Calculated properties

| Formula | Symmetry | Case | Functional | V/N [Å3/atom] |
|---|---|---|---|---|
| In2NAs | P-4m2 | - | PBEsol | 21.1 |
| CoNiPI | P3m1 | - | PBE | 21.0 |
| SbNbTe4 | P-6m2 | +1.2% [1-100] uniaxial strain | LDA | 27.3 |
| Cs3Ag3Bi2 | P-6m2 | - | PBE | 43.7 |